Calculated properties

HfTiFe3As2 (No. 160), 1/1 superlattice by PBEsol => energy of formation -0.6 eV/atom
Zn2HfSnO6 (No. 146), 1/1 superlattice by PBEsol => energy of formation -2.1 eV/atom
MnSnNi6 (No. 123), 1/1 superlattice by WC (remark: doubtful: it includes the strain energy of another functional's geometry) => energy of formation -0.1 eV/atom
Ag2AuSn (No. 156) by PBEsol => energy of formation 0.1 eV/atom
Y2CrFeIn (Pmmm), 1 + 1 superlattice by PET-OMat-S (machine-learned potential) => energy of formation -0.1 eV/atom
Cr4CoRh (No. 216), 1/1 superlattice by TM (remark: doubtful: it includes the strain energy of another functional's geometry) => energy of formation 0.2 eV/atom
Hf2Zr2RuRh3 (No. 38), 1/1 superlattice by r²SCAN => energy of formation -0.9 eV/atom
SrCuGaN (No. 129) by HSE06 => energy of formation -0.4 eV/atom
CuRuAl2 (P4/mmm), 3 + 3 superlattice by PET-OMat-S (machine-learned potential) => energy of formation -0.5 eV/atom
LaCuInGa2 (No. 44) by r²SCAN => energy of formation -0.6 eV/atom
ordered Pd3Al0.5In0.5 (No. 166), 2/2 superlattice by OFR2 => energy of formation -0.5 eV/atom
Ni3Li (No. 221) by LAK (remark: doubtful: it includes the strain energy of another functional's geometry) => energy of formation 0.1 eV/atom